Simulation summary

Compound	Space group	Case	Functional	Remark	Result
orthorhombic Ba5SbP2	Fmmm	tellurium replacing phosphorus (Te_P), substituted fraction x = 1/8	r²SCAN	-	electronic density of states near the Fermi level (within about 0.4 eV) 0.579 states/eV per atom
CrRh3	Pm-3m	(111) surface, 4.3 Å film	LDA	-	workfunction 5.29 eV
monoclinic CoS2Cl2	C2/m	(001) surface plane, 20.9 Å thick film	r²SCAN	-	average distance from each atom to its closest neighbor 2.138 Å; film thickness t from the outermost nuclear positions 20.11 Å; minimum nearest-neighbour distance 1.912 Å
tetragonal ScHfTi2Sb2	I4mm	(100) surface plane, 9.9 Å thick film	r²SCAN	-	surface energy γ 1.65 J/m2
trigonal AlMoCN	P3m1	-	PBEsol	-	electronic density of states near the Fermi level (within about 0.4 eV) 0.400 states/eV per atom
trigonal Ru3Co2Ni	P3m1	(11-20) surface plane, 5.3 Å thick film	r²SCAN	doubtful	surface energy γ 2.84 J/m2
In6AlP4As3	Cm	neutral In vacancy (site 5 of 6), 42-atom cell	r²SCAN	doubtful: the moment doesn't fit the electron count, so bands are partly filled on this k-mesh	M_tot per cell 1.157 μB; largest local magnetic moment (spin contribution) 0.325 μB
monoclinic Cd5S2Se2Te	Cm	(010) surface plane, 4.3 Å thick film	PBEsol	-	surface energy γ 0.29 J/m2